DFT results

We ran r²SCAN ΔSCF on a Mo atom (bonded to 2 O at 2.06 to 2.21 Å and 8 Mo at 2.61 to 3.29 Å; in the electrode's outer plane) in a stack of amorphous Al$_2$O$_3$ film with Mo(110) top and bottom electrodes and 6.2 × 10¹⁴ cm⁻² of extra oxygen (remark: atoms' shifts narrowly missed their lab check; one small model of the interface; the stack has a lower, rebuilt form) and found that its core-level Mo 3d5/2 binding energy (from the Fermi level, calibrated to one measured line) is 228.33 eV and its core-level Mo 3d binding-energy shift (relative to the mean line inside the electrode) is 0.26 eV. We ran PBEsol ΔSCF on r²SCAN+rVV10 geometries on a surface Mo atom (bonded to O and 10 Mo, and to C and In of the adsorbate; 1.1 Å below the adsorbate-free surface's top heavy atom) beside reacted InMe3 (split into CH3In (on Mo) and 2 × CH3 (on Mo)) on O(2×1)/Mo(110) with threefold-hollow adsorption at θ_O = 0.5 (at a coverage of 0.89/nm²) (remark: its lab check passed, but had no case like this; other products may be lower) and found that its core-level Mo 3d5/2 binding energy (from the Fermi level, calibrated to one measured line) is 228.04 eV and its core-level Mo 3d5/2 binding-energy shift (relative to the substrate's own line) is 0.15 eV. We ran r²SCAN ΔSCF on r²SCAN+rVV10 geometries on a Mo atom (in MoO2; bonded to 2 O, and to 3 O of the surface) of the adsorbed product of the step MoO2Cl* → MoO2* + Cl* (earlier: MoO2Cl2 dissociates at its bond to Cl) on bare wurtzite ZnO(10-10) (coverage 0.75 per nm²) (remark: its lab check passed, but had no case like this; its calibration, in a metal, may not carry over; the product may have lower forms; less sure, as electrons probably drifted into a level that the hole pulls down; functionals disagree widely; less sure for a transition metal in a compound) and found that its core-level Mo 3d5/2 binding energy (from the vacuum level of the adsorbate-free surface, calibrated to one measured line) is 236.88 eV. We ran r²SCAN ΔSCF on r²SCAN+rVV10 geometries on a Mo atom (in ClMoO2; bonded to 2 O and Cl, and to 2 O of the surface) of the adsorbed product of the step O-H* + MoO2Cl2 → O-MoO2Cl* + HCl on hydroxylated (001) face of anatase-phase TiO$_2$ bearing 4.7 terminal OH groups per square nanometer (at a coverage of 0.78/nm²) (remark: its lab check passed, but had no case like this; the real surface's full reconstruction is left out; its calibration, in a metal, may not carry over; the product may have lower forms; less sure, as electrons probably drifted into a level that the hole pulls down; functionals disagree widely; less sure for a transition metal in a compound) and found that its core-level Mo 3d5/2 binding energy (from the vacuum level of the adsorbate-free surface, calibrated to one measured line) is 238.19 eV. We ran RPBE ΔSCF on r²SCAN+rVV10 geometries on a Mo atom (in Cl3MoO; bonded to O and 3 Cl, and to 2 Cu of the surface) of the adsorbed product of the step MoOCl4 → MoOCl3* + Cl* on clean Cu(111) surface (at a coverage of 1.14/nm²) (remark: its lab check passed, but had no case like this; may be in another magnetic state; its calibration, in a metal, may not carry over; the product may have lower forms; less sure for a transition metal in a compound) and found that its core-level Mo 3d5/2 binding energy (from the Fermi level, calibrated to one measured line) is 228.70 eV. We ran HSE06 ΔSCF on r²SCAN+rVV10 geometries on a Mo atom (in C10H24MoN3; bonded to 3 N, and to O of the surface) of the adsorbed product of the step O-H* + Mo(NtBu)2(NMe2)2 → O-Mo(NtBu)2(NMe2)* + HNMe2 on silanol-terminated SiO$_2$ (α-cristobalite, (101) face) with 4.9 single ≡Si–OH sites per nm² (at a coverage of 0.61/nm²) (remark: its lab check passed, but had no case like this; its calibration, in a metal, may not carry over; the product may have lower forms; less sure for a transition metal in a compound) and found that its core-level Mo 3d5/2 binding energy (from the vacuum level of the adsorbate-free surface, calibrated to one measured line) is 236.74 eV. When a Mo atom (bonded to 5 Cl, and to Ni of the surface) of intact adsorbed MoCl5 on bare NiAl(110) surface (at a coverage of 1.08/nm²) is calculated with RPBE ΔSCF on r²SCAN+rVV10 geometries (remark: its lab check passed, but had no case like this; may be in another magnetic state; its calibration, in a metal, may not carry over; about the mean of a spin-split line; less sure for a transition metal in a compound), the core-level Mo 3d5/2 binding energy (from the Fermi level, calibrated to one measured line) is 227.96 eV.